{"compound": "α-cristobalite SiO2(101) surface with 4.9 single silanol groups per nm²", "system": "band of the symmetric C-H stretch of CH3 bonded to Al (3 modes per cell) at the reacting site after the step O-SiMe3* + [AlMe2(OiPr)]2 → O-Al2Me3(OiPr)2* + SiMe4 (earlier: SiMe3(NMe2) binds at O-H and loses NMe2 as HNMe2), 1.6 nm² cell", "method": "rev-vdW-DF2", "remark": "such values missed their lab check in r2SCAN+rVV10; the product may have lower forms", "intensity-weighted band centre (harmonic) [1/cm]": 2908}
{"compound": "OH-terminated α-Al2O3(0001) with 15.3 bridging OH nm⁻²", "system": "band of the symmetric C-H stretch of CH3 bonded to Si (3 modes per cell) at the reacting site before the step O-SiMe3* + AlMe3 → O-AlMe2* + SiMe4 (earlier: SiMe3(NMe2) binds at O-H and loses NMe2 as HNMe2), 1.4 nm² cell", "method": "r2SCAN+rVV10", "remark": "such values missed their lab check in r2SCAN+rVV10", "intensity-weighted band centre (harmonic) [1/cm]": 2998, "ν_anh (Morse estimate) [1/cm]": 2870, "harmonic wavenumber after deuteration (H → D) [1/cm]": 2154}
{"compound": "GaP (gallium phosphide)", "system": "S_P-H_i associate, charge 0, C3v symmetry, local vibrational mode: the 2nd highest of 3 found about its light atoms, a bend or wag of H across its bond to Ga, 2-fold degenerate", "method": "DFT-r2SCAN", "harmonic frequency [1/cm]": 820, "ω_harm (64-site cell, 1 k-point) [1/cm]": 804, "ω_harm (defect H → D) [1/cm]": 589}
{"compound": "amorphous HfO2 with 6.7 OH per nm²", "system": "band of the bend of OH bonded to two Hf (the 3rd highest in wavenumber of 5 such; 2 modes per cell) at the reacting site after the step O-H* + O-HfCl3* → (O)2HfCl2* + HCl (earlier: HfCl4 binds at O-H and loses Cl as HCl), 1.2 nm² cell", "method": "r2SCAN+rVV10", "remark": "such values missed their lab check in r2SCAN+rVV10; one small patch, and a learned potential made the glass; the product may have lower forms", "intensity-weighted band centre (harmonic) [1/cm]": 795, "harmonic wavenumber after deuteration (H → D) [1/cm]": 599}
{"compound": "GaN (gallium nitride)", "system": "P_N-N_i associate, charge +1, C1 symmetry, further mode above the host's phonon bands: the only one, largest on an N with 4 Ga as neighbours", "method": "DFT-r2SCAN", "harmonic frequency [1/cm]": 757}
{"compound": "bare Ru(0001) surface", "system": "band of the symmetric stretch of H bonded to Ru and Si (mixed with the antisymmetric stretch of H bonded to Ru and Si; 2 modes per cell) at the reacting site before the step SiH2Cl* → SiH2* + Cl* (earlier: SiH2Cl2 dissociates at its bond to Cl), 1.0 nm² cell", "method": "DFT-PBEsol", "remark": "such values missed their lab check in r2SCAN+rVV10; two H had left the Si atom beforehand, which the equation doesn't show", "intensity-weighted band centre (harmonic) [1/cm]": 1875}
{"compound": "β-Si3N4(0001) with 6.0 OH and 6.0 NH per nm²", "system": "band of the Si-O stretch of O bonded to Hf and Si (one mode per cell) at the reacting site after the step O-H* + Hf(NMe2)4 → O-Hf(NMe2)3* + HNMe2, 1.5 nm² cell", "method": "DFT-PBEsol", "remark": "such values missed their lab check in r2SCAN+rVV10; the product may have lower forms", "harmonic vibrational frequency [1/cm]": 978}
{"compound": "AlAs (aluminum arsenide)", "system": "C_As defect, charge -1, Td symmetry, local vibrational mode: the highest of 4, 3-fold degenerate", "method": "DFT-r2SCAN", "harmonic frequency [1/cm]": 613, "ω_harm (64-site cell, 1 k-point) [1/cm]": 599, "harmonic wavenumber ν̃ with the defect's carbon-12 atom replaced by carbon-13 [1/cm]": 593}
{"compound": "2H-MoS2", "space_group": "P63/mmc", "system": "O on S's site next to a vacancy of Mo, 2H polytype, at the measured lattice, charge -2, C1 symmetry, local vibrational mode: the only one found about its light atoms", "method": "DFT-HSE06", "remark": "the structure may be metastable in r2SCAN", "harmonic frequency [1/cm]": 629}
{"compound": "bare Au(111) surface", "system": "band of the rock of CH3 bonded to Si (the highest in wavenumber of 3 such; 3 modes per cell) at the reacting site after the step SiMe3(NMe2) → SiMe3* + NMe2*, 1.2 nm² cell", "method": "DFT-PBEsol", "remark": "such values missed their lab check in r2SCAN+rVV10; the real surface's full reconstruction is left out; the product may have lower forms", "intensity-weighted band centre (harmonic) [1/cm]": 791}
{"compound": "ZnO (zinc oxide)", "system": "Ag_Zn-Al_Zn associate, charge 0, C1 symmetry, local vibrational mode: the 7th highest of 8, in a phonon gap", "method": "DFT-r2SCAN", "remark": "its lab check passed, but had no case like this", "harmonic frequency [1/cm]": 309}
{"compound": "rutile tin dioxide", "system": "N_O-Ta_Sn associate, charge 0, Cs symmetry, local vibrational mode: the only one", "method": "RPBE at r2SCAN's lattice", "remark": "its lab check passed, but had no case like this", "harmonic frequency [1/cm]": 897}
{"compound": "bare amorphous InGaZnO4", "system": "band of the antisymmetric deformation of CH3 bonded to Ga (2 modes per cell) at the reacting site after the step AlMe2* → AlMe* + Me* (earlier: AlMe3 monomer dissociates at its bond to Me), 1.2 nm² cell", "method": "rev-vdW-DF2", "remark": "such values missed their lab check in r2SCAN+rVV10; one small patch, and a learned potential made the glass; the product may have lower forms", "intensity-weighted band centre (harmonic) [1/cm]": 1400}
{"compound": "otherwise H-covered Si(110)", "system": "band of the Si-H stretch of SiH bonded to Ge and two Si (one mode per cell) beside the reacting site before the step Si2H6(g) → Si2H5* + H* (at two bonded surface atoms (bare Si and bare Ge)), 1.3 nm² cell", "method": "r2SCAN+rVV10", "harmonic vibrational frequency [1/cm]": 2131, "ν_anh (Morse estimate) [1/cm]": 2050, "harmonic wavenumber after deuteration (H → D) [1/cm]": 1532}
{"compound": "3C-silicon carbide", "space_group": "#216", "system": "Al_Si-B_Si associate, 3C polytype, charge -1, Cs symmetry, local vibrational mode: the 2nd highest of 2, mainly a stretch of C-B, in a phonon gap", "method": "HSE06 at r2SCAN's lattice", "remark": "its lab check passed, but had no case like this", "harmonic frequency [1/cm]": 715}
{"compound": "AlN(10-10) with NH2 and H coadsorbed one per site on all first-layer Al and N atoms respectively", "system": "band of the twist of NH2 bonded to Al and Hf (mixed with the bend of NH bonded to three Al; one mode per cell) at the reacting site after the step N-H* + N-Hf(NH2)3* → (N)2Hf(NH2)2* + NH3 (earlier: HfCl4 binds at N-H and loses Cl as HCl, then NH3 replaces the grafted group's Cl with NH2, releasing HCl (three times)), 0.9 nm² cell", "method": "DFT-PBEsol", "remark": "the product may have lower forms", "harmonic vibrational frequency [1/cm]": 982}
{"compound": "HfZrO4 (HZO)", "space_group": "#7", "system": "W_Hf-H_i associate, polar orthorhombic phase, Hf and Zr in alternate (001) planes, charge -1, C1 symmetry, local vibrational mode: the 3rd highest of 3", "method": "PBEsol at r2SCAN's lattice", "harmonic frequency [1/cm]": 871}
{"compound": "dimerized Ge(100)-(2×1) slab with one Ge–SH and one Ge–H bond per dimer (all Ge–SH on the same side of the row)", "system": "band of the S-H stretch of SH bonded to Ge (one mode per cell) at the reacting site before the step S-H* + HfCl4 → S-HfCl3* + HCl, 1.3 nm² cell", "method": "r2SCAN+rVV10", "harmonic vibrational frequency [1/cm]": 2647, "ν_anh (Morse estimate) [1/cm]": 2539, "harmonic wavenumber after deuteration (H → D) [1/cm]": 1901}
{"compound": "bare Mo(110)", "system": "loss peak (mostly the C-H stretch of CH3 bonded to C; the higher in wavenumber of 2 such) in the infrared difference spectrum (after less before, reacting groups only, field normal to the surface, 20 cm-1 line width) of the step Et* + H* → C2H6 (earlier: C2H6 dissociates at a bond to H), 1.1 nm² cell", "method": "r2SCAN+rVV10", "remark": "such values missed their lab check in r2SCAN+rVV10; the product may have lower forms", "harmonic vibrational frequency [1/cm]": 3039}
{"compound": "bare Rh(111) surface", "system": "band of the Al-Cl stretch of Cl bonded to Al and Rh (one mode per cell) at the reacting site after the step AlCl3 → AlCl2* + Cl*, 1.0 nm² cell", "method": "r2SCAN+rVV10", "remark": "such values missed their lab check in r2SCAN+rVV10; the product may have lower forms", "harmonic vibrational frequency [1/cm]": 379}
{"compound": "GaAs(110) with OH and H coadsorbed one per site on all first-layer Ga and As atoms respectively", "system": "band of the torsion of OH bonded to Ga (the highest in wavenumber of 3 such; one mode per cell) at the reacting site after the step O-H* + MoO2Cl2 → O-MoO2Cl* + HCl, 1.4 nm² cell", "method": "DFT-PBEsol", "remark": "the product may have lower forms", "harmonic vibrational frequency [1/cm]": 541}
{"compound": "hydroxylated monoclinic ZrO2(001), with 7.5 bridging OH per nm²", "system": "band of the O-H stretch of OH bonded to two Zr (4 modes per cell), 1.1 nm² cell", "method": "HSE06-D3(BJ)", "remark": "such values missed their lab check in r2SCAN+rVV10", "intensity-weighted band centre (harmonic) [1/cm]": 3878}
{"compound": "bare Ta(110) surface", "system": "band of the bend of CH bonded to two C and two Ta (mixed with the C-C stretch of CH bonded to two C and two Ta; the 7th highest in wavenumber of 9 such; one mode per cell) at the reacting site after the step RuCp2 → Ru(C5H5)* + C5H5*, 1.2 nm² cell", "method": "rev-vdW-DF2", "remark": "such values missed their lab check in r2SCAN+rVV10; the product may have lower forms", "harmonic vibrational frequency [1/cm]": 801}
{"compound": "bare anatase TiO2(101)", "system": "band of the Mo-O stretch of O bonded to Mo (one mode per cell) at the reacting site after the step MoO2Cl2 → MoO2Cl* + Cl*, 1.2 nm² cell", "method": "r2SCAN+rVV10", "remark": "such values missed their lab check in r2SCAN+rVV10; the product may have lower forms", "harmonic vibrational frequency [1/cm]": 1039}